triclinic W₃MoS₅Te₃ (P1, no. 1), sulfur-site phosphorus (site 4 of 5), 1 in every 10 substituted / r2SCAN+D3(BJ) / substitution energy: 1.64 eV
OsHCl6 (C2/m), Mn substituting for Os, 1 in 4 / SCAN+rVV10 (remark: doubtful: it includes the strain energy of another functional's geometry) / substitution energy: -1.96 eV
orthorhombic Ga₃Al₂B₃P₈ (P222, no. 16), gallium-site germanium (site 2 of 2), 1 in every 6 substituted / GGA-PBEsol / substitution energy: 1.22 eV
orthorhombic Sr₃PdP₄ (Immm, no. 71), strontium-site sodium (8-fold site), 1 in every 12 substituted / optB88-vdW (remark: doubtful: it includes the strain energy of another functional's geometry) / substitution energy: 2.08 eV
triclinic TaW₅Mo₃ (P-1, no. 2), tantalum-site niobium, 1 in every 4 substituted / r2SCAN meta-GGA / substitution energy: 0.16 eV
hexagonal HfZr₅N₆ (P-6m2, no. 187), zirconium-site molybdenum (site 1 of 3), 1 in every 20 substituted / SG4 (remark: doubtful: it includes the strain energy of another functional's geometry) / substitution energy: 3.03 eV
Ba2FeNbO6 (Fm-3m), N substituting for O, 1 in 24 / r2SCAN meta-GGA (remark: not the ground state) / substitution energy: 4.77 eV
hexagonal EuAg₅ (P6/mmm, no. 191), europium-site hafnium, 1 in every 6 substituted / GGA-PBEsol (remark: doubtful) / substitution energy: 2.49 eV
rhombohedral Ti₂Mo₅ (R-3m, no. 166), molybdenum-site lead (site 2 of 3), 1 in every 20 substituted / vdW-DF3-opt2 (remark: doubtful: it includes the strain energy of another functional's geometry) / substitution energy: 1.90 eV
tetragonal Na₂TiGeO₅ (P4/nmm, no. 129), germanium-site antimony, 1 in every 4 substituted / GGA-PBEsol / substitution energy: 2.89 eV
YCu3Ga2 (P6/mmm), Al substituting for Ga, 1 in 12 / r2SCAN meta-GGA / substitution energy: -0.12 eV
triclinic Al₂PAs (P1, no. 1), arsenic-site sulfur (site 4 of 4), 1 in every 8 substituted / MACE-MPA-0 (machine-learned potential) / substitution energy: -0.85 eV
hexagonal BeHfSi (P6₃/mmc, no. 194), silicon-site germanium, 1 in every 24 substituted / r2SCAN+SOC (remark: doubtful: it includes the strain energy of another functional's geometry) / substitution energy: 0.30 eV
FeRh4 (I4/mmm), Os substituting for Fe, 1 in 5 / GGA-PBEsol (remark: not the ground state) / substitution energy: 0.04 eV
triclinic PtSi₃As₂ (P1, no. 1), silicon-site germanium (site 1 of 6), 1 in every 18 substituted / r2SCAN meta-GGA / substitution energy: 0.24 eV
orthorhombic AgGaO₂ (Pna2₁, no. 33), gallium-site cadmium, 1 in every 8 substituted / r2SCAN meta-GGA / substitution energy: 3.82 eV
tetragonal FeCoNi₄S₈ (I-4m2, no. 119), sulfur-site nitrogen (next to 1 Co and 3 Ni), 1 in every 16 substituted / DFT-LDA (remark: doubtful: it includes the strain energy of another functional's geometry) / substitution energy: 2.06 eV
gamma-TaNO, tantalum-site iridium (next to 3 N and 3 O), 1 in every 12 substituted / r2SCAN+rVV10 (remark: doubtful: it includes the strain energy of another functional's geometry) / substitution energy: 8.07 eV
orthorhombic Sr₂SnO₄ (Cmce, no. 64), strontium-site cadmium, 1 in every 8 substituted / GGA-PBEsol / substitution energy: 4.33 eV
Pt3SeS5, Cu substituting for Pt (next to 6 S) in a sheet, 1 in 9 / HSE06 hybrid DFT / substitution energy: 2.80 eV
rhombohedral Y₂TeSe (R3m, no. 160), selenium-site bromine, 1 in every 7 substituted / PET-OMAD-S (machine-learned potential) / substitution energy: 1.44 eV
orthorhombic NbVO₅ (Pnma, no. 62), niobium-site bismuth, 1 in every 4 substituted / optB88-vdW (remark: doubtful: it includes the strain energy of another functional's geometry) / substitution energy: 8.80 eV
tetragonal Au₃Ag₁₂Cu (P4/mmm, no. 123), silver-site lead (site 1 of 5), 1 in every 24 substituted / GAM / substitution energy: 0.33 eV
triclinic K₂Cu₃Ge₅O₁₄ (P-1, no. 2), germanium-site indium (site 3 of 3), 1 in every 5 substituted / r2SCAN meta-GGA / substitution energy: 1.94 eV